harmonic transition-state theory on r2SCAN+rVV10//rev-vdW-DF2 gives the reaction Rh(hfac)(CO)2* → Rh(hfac)(CO)* + CO* on Rh(111) precovered with 5.7 CO per nm² (1.57 nm² cell, hfac: hexafluoroacetylacetonate) (remark: the same calculation in rev-vdW-DF2 missed its lab check on clean surfaces' barriers; the slab's lower magnetic state isn't used; may be too fast, as any rise to the separated fragments isn't counted) a base-10 logarithm of the forward reaction rate constant in s⁻¹ at 200 °C of 9.3, a base-10 logarithm of the forward reaction rate constant in s⁻¹ at 300 °C of 10.0, a base-10 logarithm of the forward reaction rate constant in s⁻¹ at 400 °C of 10.5 and a log10 of the reactive sticking probability at 300 °C, assuming no blocking by the layer of 0.0.